{"formula": "amorphous In-Zn mixed oxide with a molar In-to-Zn ratio of 5:1", "case": "O atom (bonded to 3 In and 1 Zn at 1.98 to 2.28 Å), defect-free, quenched sample 5", "xc": "DFT-r2SCAN", "remark": "such values missed their lab check; a learned potential made the glass", "¹⁷O C_Q [MHz]": 1.58, "EFG asymmetry parameter η": 0.70}
{"formula": "Pd at the Mo(110)/TiN(001) coincidence interface", "case": "one solute atom per 0.84 nm², matched at 12:10 surface cells, rotated by 26.2°, TiN strained by -1.9% and -4.1%", "xc": "DFT-PBEsol", "remark": "the same calculation in r2SCAN missed its lab check; an idealized interface, with no sites tried inside the TiN; the fracture surfaces are metastable", "Rice-Wang ΔW_sep per solute, solute retained on the cleaved TiN surface (< 0 embrittling) [eV]": 2.18}
{"formula": "rearranged form of amorphous Al2O3 with F, then modified (O replaced by 2 F: 0.9 per nm²)", "case": "recoil ejection of AlF from the surface, kick along the outward normal to the group AlF as a whole with ligands that it shared with its neighbours, which has 3 Al-O, 1 Al-F and 1 F-Al bonds to the surface and whose Al lies 3.95 Å below the highest atom, 1.11 nm² cell at 0 K", "xc": "r2SCAN molecular dynamics", "remark": "not checked against measurements; it probably has to squeeze past another atom; a weaker kick sends it skimming sideways, and might free it in the end; a learned potential made the glass; the threshold for a recoil of one of its atoms alone could be quite different", "recoil energy threshold [eV]": 27.1, "minimum recoil energy for ejection over the removal energy at frozen geometry": 1.91}
{"formula": "CH3I* on TiSi2(131) (C54 phase, Si/Ti termination, cell with a < b < c)", "xc": "r2SCAN+rVV10//rev-vdW-DF2", "remark": "the same calculation in rev-vdW-DF2 missed its lab check", "adsorption energy ΔE_ads (exothermic negative) [eV]": -1.15, "formation energy w.r.t. CH4(g) + HI(g) + H2(g) [eV]": -0.41}
{"formula": "polar Pca2₁ phase of HfO2 with 6.25 cat.% Lu and compensating vacancies on 1.56% of O sites", "case": "(001) film at -2% biaxial strain, one quasi-random Hf30Lu2O63 cell", "xc": "r2SCAN+rVV10", "remark": "not checked against measurements", "lattice parameter a [Å]": 5.134, "unit-cell edge b [Å]": 4.929, "lattice constant c [Å]": 5.136}
{"formula": "a free-standing (111) film of 6 cation layers cut from polar orthorhombic (Pca21) Hf0.5Zr0.5O2", "case": "polar axis c, Hf and Zr in alternate planes, with 1 × (OH⁻ added on the positive face and H⁺ added on the negative face), doped with 1 Sr for Hf and 1 O vacancy per 45 Å² cell, dopants in the outermost cation layer at the polarization's positive face", "xc": "r2SCAN+rVV10", "remark": "not checked against measurements; includes a lasting rearrangement of the host; sensitive to the arrangement of H", "dopant-induced shift in the vacuum-level step ΔE_vac (P+ surface minus P− surface) [eV]": -0.95}
{"formula": "formation of CH3CHOH* and H* from CH3CH2OH* on the Rh(111) slab with EtCp preadsorbed at a surface density of 1.9 nm⁻²", "case": "1.57 nm² cell", "xc": "harmonic transition-state theory on optB88-vdW//rev-vdW-DF2", "remark": "the same calculation in rev-vdW-DF2 missed its lab check on clean surfaces' barriers; any barrier to entering the layer is left out", "log10 of the reactive uptake coefficient at 300 °C, excluding site blocking by the layer": -3.3}
{"formula": "amorphous phase of In-Ga-Zn-O with 2:3:1 cation stoichiometry", "case": "O atom (of a hydroxyl; neighbours In at 2.20 Å (which has 6 O), In at 2.22 Å (6 O); H at 0.974 Å; 0.97 Å from the defect) at interstitial H (charge +1; as a hydroxyl; nearest metals Ga at 2.6 Å, In at 2.7 Å, In at 2.7 Å, Zn at 3.2 Å and Ga at 3.2 Å), 1 eV broadening, energy scale calibrated to ZnO's measured peak", "xc": "LAK with a full core hole on r2SCAN geometries", "remark": "not checked against measurements; a learned potential made the glass; includes a lasting rearrangement of the glass", "O K-edge absorption cross section at the 1st of 2 peaks [Mb]": 1.49, "oxygen K-edge photoabsorption cross section at peak 2 of 2 [Mb]": 1.07}
{"formula": "MgCl2(10-14)", "case": "ligand transfer Cl* + Hdmae → dmae* + HCl (dmae = 2-dimethylaminoethoxide), which hands dmae to a top Mg atom (originally bonded to 5 Cl), 1.56 nm² cell", "xc": "ωB97M-V//r2SCAN+rVV10", "remark": "not checked against measurements; the product has a lower form", "ΔE (separated reactants → separated products) [eV]": -0.45, "ΔE_des of the gaseous product [eV]": 0.32}
{"formula": "amorphous In-Zn mixed oxide with a molar In-to-Zn ratio of 2:1", "case": "In atom (bonded to 5 O; 3.71 Å from the defect) at an O vacancy holding one H (charge -1; as H on metal; the missing O was bonded to 2 In and 2 Zn; nearest metals Zn at 2.1 Å, Zn at 2.2 Å, In at 2.5 Å, In at 2.5 Å and In at 3.2 Å)", "xc": "HSE06 on r2SCAN geometries", "remark": "such values missed their lab check, which had only other elements; a learned potential made the glass; the structure isn't a minimum in HSE06; it may ionize in a larger cell; metals trap two of the electrons, and in HSE06 such forms are almost never as stable as charge +1; includes a lasting rearrangement of the glass", "¹¹⁵In NQCC (C_Q) [MHz]": 156}
{"formula": "amorphous phase of In-Ga-Zn-O with 3:2:1 cation stoichiometry", "case": "In atom (bonded to 6 O at 2.08 to 2.31 Å), defect-free, quenched sample 5", "xc": "DFT-r2SCAN", "remark": "such values missed their lab check, which had only other elements; a learned potential made the glass", "¹¹⁵In NQCC (C_Q) [MHz]": 232, "EFG asymmetry parameter η": 0.48}
{"formula": "wurtzite aluminium nitride", "sg": "P6_3mc, hexagonal", "case": "complex formed by a Hf atom occupying an Al lattice site and an interstitial H atom, charge +1, spin 1/2, about Cs symmetry, nucleus: Al with 4 N at 1.88 to 1.90 Å, 3.63 Å from the atom with the most spin", "xc": "DFT-HSE06", "remark": "this charge is never the stable one; the isotropic part lacks core polarization", "²⁷Al Fermi contact coupling A_iso [MHz]": 7.94, "b(²⁷Al) = (A∥ − A_iso)/2 [MHz]": 0.81}